Calculated properties

PBEsol gives Ba₂Ag₂PBi (space group No. 187) (+1.5% biaxial strain in the (11-20) plane) (remark: doubtful) an average DOS within approximately ±0.2 eV of the Fermi level of 0.102 states/eV per atom.
MACE-MPA-0 (machine-learned potential) predicts that MgPb (space group Pmma) (+3% biaxial strain in the (001) plane, other dimensions held) (remark: doubtful) has a strain energy per atom of 11.21 meV per atom and a mean biaxial stress (tension positive) of 2.118 GPa.